With r2SCAN, we obtain for HfSb2 [#129] a K0 of 93 GPa.
With r2SCAN, we obtain for Pd6ZnBi [P4/mmm] a K0 of 156 GPa.
Calculations on GaO3Sc [#194] with r2SCAN yield a K0 of 204 GPa.
With r2SCAN+rVV10, we obtain for C15H13BrN2 [P-1] a K0 of 11 GPa.
Calculations on La4Si2Sn5 [#10] with r2SCAN yield a K0 of 62 GPa.
With r2SCAN, we obtain for Hf3Cu2In3 [P-62m] a K0 of 117 GPa.
Calculations on C2PSnV4 [#187] with r2SCAN yield a K0 of 182 GPa.
Calculations on AsCHfTi [#164] with r2SCAN yield a K0 of 179 GPa.